First-principles data

barium antimonate in P-31m, electrons in the conduction band; HSE06 + spin-orbit coupling; thermoelectric power at 600 K and a carrier density of 1e+18 cm⁻³ -477 uV/K; thermoelectric power at 600 K and a carrier density of 1e+19 cm⁻³ -282 uV/K; thermoelectric power at 600 K and a carrier density of 1e+20 cm⁻³ -113 uV/K
PbFCl-type PrOCl in P4/nmm, electrons; r2SCAN + spin-orbit coupling; thermoelectric power at 600 K and a carrier density of 1e+18 cm⁻³ -501 uV/K; thermoelectric power at 600 K and a carrier density of 1e+19 cm⁻³ -305 uV/K; thermoelectric power at 600 K and a carrier density of 1e+20 cm⁻³ -130 uV/K
SrMg2Bi2 in P-3m1, free holes; HSE06 + spin-orbit coupling; thermoelectric power at 600 K and a carrier density of 1e+18 cm⁻³ 462 uV/K; thermoelectric power at 600 K and a carrier density of 1e+19 cm⁻³ 282 uV/K; thermoelectric power at 600 K and a carrier density of 1e+20 cm⁻³ 115 uV/K
ZnSnTeO6 in P321, electrons in the conduction band; HSE06 + spin-orbit coupling; thermoelectric power at 600 K and a carrier density of 1e+18 cm⁻³ -418 uV/K; thermoelectric power at 600 K and a carrier density of 1e+19 cm⁻³ -226 uV/K; thermoelectric power at 600 K and a carrier density of 1e+20 cm⁻³ -77 uV/K
ordered Hf0.5Zr0.5O2 in I41md, electrons in the conduction band; r2SCAN + spin-orbit coupling; thermoelectric power at 600 K and a carrier density of 1e+18 cm⁻³ -790 uV/K; thermoelectric power at 600 K and a carrier density of 1e+19 cm⁻³ -592 uV/K; thermoelectric power at 600 K and a carrier density of 1e+20 cm⁻³ -394 uV/K; thermoelectric power at 600 K and a carrier density of 1e+21 cm⁻³ -202 uV/K
CaZrGeO5 in P-1, free holes; HSE06 + spin-orbit coupling; thermoelectric power at 600 K and a carrier density of 1e+18 cm⁻³ 808 uV/K; thermoelectric power at 600 K and a carrier density of 1e+19 cm⁻³ 609 uV/K; thermoelectric power at 600 K and a carrier density of 1e+20 cm⁻³ 411 uV/K; thermoelectric power at 600 K and a carrier density of 1e+21 cm⁻³ 212 uV/K
Sr2Sc2(B2O5)(BO3)2 in P-1, electrons in the conduction band; r2SCAN + spin-orbit coupling (remark: The electrons are so heavy that they may hop rather than move in bands, which the calculation assumes); thermoelectric power at 600 K and a carrier density of 1e+18 cm⁻³ -791 uV/K; thermoelectric power at 600 K and a carrier density of 1e+19 cm⁻³ -593 uV/K; thermoelectric power at 600 K and a carrier density of 1e+20 cm⁻³ -394 uV/K; thermoelectric power at 600 K and a carrier density of 1e+21 cm⁻³ -195 uV/K
K2(HCO3)F·H2O in P21/m, free holes; r2SCAN + spin-orbit coupling (remark: The holes are so heavy that they may hop rather than move in bands, which the calculation assumes); thermoelectric power at 600 K and a carrier density of 1e+18 cm⁻³ 827 uV/K; thermoelectric power at 600 K and a carrier density of 1e+19 cm⁻³ 629 uV/K; thermoelectric power at 600 K and a carrier density of 1e+20 cm⁻³ 430 uV/K; thermoelectric power at 600 K and a carrier density of 1e+21 cm⁻³ 226 uV/K
InF2 in C2/c, electrons in the conduction band; r2SCAN + spin-orbit coupling; thermoelectric power at 600 K and a carrier density of 1e+18 cm⁻³ -503 uV/K; thermoelectric power at 600 K and a carrier density of 1e+19 cm⁻³ -307 uV/K; thermoelectric power at 600 K and a carrier density of 1e+20 cm⁻³ -131 uV/K
anatase-type tantalum oxynitride, free holes; HSE06 + spin-orbit coupling; thermoelectric power at 600 K and a carrier density of 1e+18 cm⁻³ 587 uV/K; thermoelectric power at 600 K and a carrier density of 1e+19 cm⁻³ 390 uV/K; thermoelectric power at 600 K and a carrier density of 1e+20 cm⁻³ 202 uV/K; thermoelectric power at 600 K and a carrier density of 1e+21 cm⁻³ 82 uV/K
Y4Hf3O12 in P-1, free holes; HSE06 + spin-orbit coupling (remark: The holes are so heavy that they may hop rather than move in bands, which the calculation assumes); thermoelectric power at 600 K and a carrier density of 1e+18 cm⁻³ 813 uV/K; thermoelectric power at 600 K and a carrier density of 1e+19 cm⁻³ 614 uV/K; thermoelectric power at 600 K and a carrier density of 1e+20 cm⁻³ 416 uV/K; thermoelectric power at 600 K and a carrier density of 1e+21 cm⁻³ 220 uV/K
zinc hydroxyfluoride in Pnma, electrons in the conduction band; r2SCAN + spin-orbit coupling; thermoelectric power at 600 K and a carrier density of 1e+18 cm⁻³ -468 uV/K; thermoelectric power at 600 K and a carrier density of 1e+19 cm⁻³ -274 uV/K; thermoelectric power at 600 K and a carrier density of 1e+20 cm⁻³ -106 uV/K
yttrium dititanate in Cmc21, free holes; r2SCAN + spin-orbit coupling (remark: The holes are so heavy that they may hop rather than move in bands, which the calculation assumes); thermoelectric power at 600 K and a carrier density of 1e+18 cm⁻³ 832 uV/K; thermoelectric power at 600 K and a carrier density of 1e+19 cm⁻³ 633 uV/K; thermoelectric power at 600 K and a carrier density of 1e+20 cm⁻³ 435 uV/K; thermoelectric power at 600 K and a carrier density of 1e+21 cm⁻³ 236 uV/K
ordered Sr0.8Ca0.2F2 in I4/m, free holes; HSE06 + spin-orbit coupling; thermoelectric power at 600 K and a carrier density of 1e+18 cm⁻³ 883 uV/K; thermoelectric power at 600 K and a carrier density of 1e+19 cm⁻³ 685 uV/K; thermoelectric power at 600 K and a carrier density of 1e+20 cm⁻³ 487 uV/K; thermoelectric power at 600 K and a carrier density of 1e+21 cm⁻³ 293 uV/K
K2UO4 in I4/mmm, electrons; r2SCAN + spin-orbit coupling (remark: The undoped crystal's own electrons and holes change the coefficient by 10 μV/K or more up to 10¹⁸ per cm³ at 900 K, and the second set's often at heavier doping and lower temperature too. Those values hang on the gap, and on giving electrons and holes the same relaxation time. r2SCAN usually makes a gap too narrow. HSE06 gives these bands a gap of 3.20 eV; The electrons are so heavy that they may hop rather than move in bands, which the calculation assumes); thermoelectric power at 600 K and a carrier density of 1e+18 cm⁻³ -802 uV/K; thermoelectric power at 600 K and a carrier density of 1e+19 cm⁻³ -603 uV/K; thermoelectric power at 600 K and a carrier density of 1e+20 cm⁻³ -406 uV/K; thermoelectric power at 600 K and a carrier density of 1e+21 cm⁻³ -213 uV/K
IrAl3 in P63/mmc, electrons in the conduction band; HSE06 + spin-orbit coupling; thermoelectric power at 600 K and a carrier density of 1e+18 cm⁻³ -7 uV/K; thermoelectric power at 600 K and a carrier density of 1e+19 cm⁻³ -7 uV/K; thermoelectric power at 600 K and a carrier density of 1e+20 cm⁻³ -7 uV/K; thermoelectric power at 600 K and a carrier density of 1e+21 cm⁻³ -6 uV/K
zinc aluminum telluride in I-4, free holes; HSE06 + spin-orbit coupling; thermoelectric power at 600 K and a carrier density of 1e+18 cm⁻³ 595 uV/K; thermoelectric power at 600 K and a carrier density of 1e+19 cm⁻³ 398 uV/K; thermoelectric power at 600 K and a carrier density of 1e+20 cm⁻³ 212 uV/K; thermoelectric power at 600 K and a carrier density of 1e+21 cm⁻³ 78 uV/K
CuBe2GaS4 in I-42m, electrons; r2SCAN + spin-orbit coupling; thermoelectric power at 600 K and a carrier density of 1e+18 cm⁻³ -571 uV/K; thermoelectric power at 600 K and a carrier density of 1e+19 cm⁻³ -377 uV/K; thermoelectric power at 600 K and a carrier density of 1e+20 cm⁻³ -210 uV/K; thermoelectric power at 600 K and a carrier density of 1e+21 cm⁻³ -96 uV/K
chalcopyrite Ga0.5Al0.5P, free holes; HSE06 + spin-orbit coupling; thermoelectric power at 600 K and a carrier density of 1e+18 cm⁻³ 650 uV/K; thermoelectric power at 600 K and a carrier density of 1e+19 cm⁻³ 453 uV/K; thermoelectric power at 600 K and a carrier density of 1e+20 cm⁻³ 260 uV/K; thermoelectric power at 600 K and a carrier density of 1e+21 cm⁻³ 96 uV/K
cadmium sulfide in R3m, electrons in the conduction band; HSE06 + spin-orbit coupling; thermoelectric power at 600 K and a carrier density of 1e+18 cm⁻³ -361 uV/K; thermoelectric power at 600 K and a carrier density of 1e+19 cm⁻³ -177 uV/K; thermoelectric power at 600 K and a carrier density of 1e+20 cm⁻³ -54 uV/K
CaSc2Te4 in P2/m, electrons in the conduction band; r2SCAN + spin-orbit coupling (remark: The undoped crystal's own electrons and holes change the coefficient by 10 μV/K or more up to 10¹⁸ per cm³ at 300 K, up to 10¹⁹ at 600 K and up to 10²⁰ at 900 K, and the second set's often at heavier doping and lower temperature too. Those values hang on the gap, and on giving electrons and holes the same relaxation time. r2SCAN usually makes a gap too narrow. HSE06 gives these bands a gap of 0.54 eV); thermoelectric power at 600 K and a carrier density of 1e+18 cm⁻³ -12 uV/K; thermoelectric power at 600 K and a carrier density of 1e+19 cm⁻³ -237 uV/K; thermoelectric power at 600 K and a carrier density of 1e+20 cm⁻³ -200 uV/K; thermoelectric power at 600 K and a carrier density of 1e+21 cm⁻³ -77 uV/K
hexagonal dysprosium hydroxide, free holes; DFT-HSE06; thermoelectric power at 600 K and a carrier density of 1e+18 cm⁻³ 634 uV/K; thermoelectric power at 600 K and a carrier density of 1e+19 cm⁻³ 437 uV/K; thermoelectric power at 600 K and a carrier density of 1e+20 cm⁻³ 248 uV/K; thermoelectric power at 600 K and a carrier density of 1e+21 cm⁻³ 114 uV/K
double perovskite Ba2LuNbO6, electrons in the conduction band; HSE06 + spin-orbit coupling; thermoelectric power at 600 K and a carrier density of 1e+18 cm⁻³ -728 uV/K; thermoelectric power at 600 K and a carrier density of 1e+19 cm⁻³ -530 uV/K; thermoelectric power at 600 K and a carrier density of 1e+20 cm⁻³ -332 uV/K; thermoelectric power at 600 K and a carrier density of 1e+21 cm⁻³ -143 uV/K
Sr3InRhO6 in R-3c, free holes; HSE06 + spin-orbit coupling; thermoelectric power at 600 K and a carrier density of 1e+18 cm⁻³ 783 uV/K; thermoelectric power at 600 K and a carrier density of 1e+19 cm⁻³ 584 uV/K; thermoelectric power at 600 K and a carrier density of 1e+20 cm⁻³ 386 uV/K; thermoelectric power at 600 K and a carrier density of 1e+21 cm⁻³ 185 uV/K
K3HoV2O8 in P-3m1, free holes; r2SCAN + spin-orbit coupling; thermoelectric power at 600 K and a carrier density of 1e+18 cm⁻³ 821 uV/K; thermoelectric power at 600 K and a carrier density of 1e+19 cm⁻³ 623 uV/K; thermoelectric power at 600 K and a carrier density of 1e+20 cm⁻³ 425 uV/K; thermoelectric power at 600 K and a carrier density of 1e+21 cm⁻³ 227 uV/K
ordered Al2CSe0.5S0.5 in I-4, electrons in the conduction band; r2SCAN + spin-orbit coupling; thermoelectric power at 600 K and a carrier density of 1e+18 cm⁻³ -453 uV/K; thermoelectric power at 600 K and a carrier density of 1e+19 cm⁻³ -261 uV/K; thermoelectric power at 600 K and a carrier density of 1e+20 cm⁻³ -114 uV/K
YbClF in P4/nmm, free holes; r2SCAN + spin-orbit coupling (remark: The undoped crystal's own electrons and holes change the coefficient by 10 μV/K or more up to 10¹⁹ per cm³ at 300 K, up to 10²¹ at 600 K and up to 10²¹ at 900 K, and the second set's often at heavier doping and lower temperature too. Those values, of which some even have their sign reversed, hang on the gap, and on giving electrons and holes the same relaxation time. r2SCAN usually makes a gap too narrow. HSE06 gives these bands a gap of 2.61 eV; The holes are so heavy that they may hop rather than move in bands, which the calculation assumes); thermoelectric power at 600 K and a carrier density of 1e+18 cm⁻³ -332 uV/K; thermoelectric power at 600 K and a carrier density of 1e+19 cm⁻³ -358 uV/K; thermoelectric power at 600 K and a carrier density of 1e+20 cm⁻³ -420 uV/K; thermoelectric power at 600 K and a carrier density of 1e+21 cm⁻³ 314 uV/K
ScPSe2S2 in P-1, electrons in the conduction band; HSE06 + spin-orbit coupling; thermoelectric power at 600 K and a carrier density of 1e+18 cm⁻³ -616 uV/K; thermoelectric power at 600 K and a carrier density of 1e+19 cm⁻³ -418 uV/K; thermoelectric power at 600 K and a carrier density of 1e+20 cm⁻³ -223 uV/K; thermoelectric power at 600 K and a carrier density of 1e+21 cm⁻³ -58 uV/K
YSbSe3 in P21/m, free holes; HSE06 + spin-orbit coupling; thermoelectric power at 600 K and a carrier density of 1e+18 cm⁻³ 556 uV/K; thermoelectric power at 600 K and a carrier density of 1e+19 cm⁻³ 359 uV/K; thermoelectric power at 600 K and a carrier density of 1e+20 cm⁻³ 173 uV/K; thermoelectric power at 600 K and a carrier density of 1e+21 cm⁻³ 55 uV/K
strontium hexafluorogermanate in Fm-3m, free holes; HSE06 + spin-orbit coupling (remark: The holes are so heavy that they may hop rather than move in bands, which the calculation assumes); thermoelectric power at 600 K and a carrier density of 1e+18 cm⁻³ 900 uV/K; thermoelectric power at 600 K and a carrier density of 1e+19 cm⁻³ 701 uV/K; thermoelectric power at 600 K and a carrier density of 1e+20 cm⁻³ 503 uV/K; thermoelectric power at 600 K and a carrier density of 1e+21 cm⁻³ 304 uV/K
Rb3(CO3)F in R-3c, free holes; r2SCAN + spin-orbit coupling (remark: The holes are so heavy that they may hop rather than move in bands, which the calculation assumes); thermoelectric power at 600 K and a carrier density of 1e+18 cm⁻³ 769 uV/K; thermoelectric power at 600 K and a carrier density of 1e+19 cm⁻³ 571 uV/K; thermoelectric power at 600 K and a carrier density of 1e+20 cm⁻³ 372 uV/K; thermoelectric power at 600 K and a carrier density of 1e+21 cm⁻³ 170 uV/K
CdAlCl4 in P-1, free holes; HSE06 + spin-orbit coupling (remark: The holes are so heavy that they may hop rather than move in bands, which the calculation assumes); thermoelectric power at 600 K and a carrier density of 1e+18 cm⁻³ 781 uV/K; thermoelectric power at 600 K and a carrier density of 1e+19 cm⁻³ 583 uV/K; thermoelectric power at 600 K and a carrier density of 1e+20 cm⁻³ 384 uV/K; thermoelectric power at 600 K and a carrier density of 1e+21 cm⁻³ 180 uV/K